compound & space group & method & result \\
\hline
InNi$_2$CoB & P4/mmm, no. 123 & r2SCAN & formation energy -0.1 eV per atom \\
OsNiPbO$_6$ & P312, no. 149 & r2SCAN & mean spins with what they induce (Ni) 1.99 μB \\